| Compound | Space group | Method | r2SCAN+SOC band gap [eV] |
|---|---|---|---|
| B2AsP | R3m | r2SCAN with spin-orbit coupling | 1.21 |
| Be3ZnSe4 | I-42m | r2SCAN with spin-orbit coupling | 3.01 |
| W2Cd2K2Te4Br3Cl3 | R3 | r2SCAN with spin-orbit coupling | 0.82 |
| half-Heusler PtLuSb | - | r2SCAN with spin-orbit coupling | 0.00 |
| AuAlGeTe4 | I-4 | r2SCAN with spin-orbit coupling | 0.13 |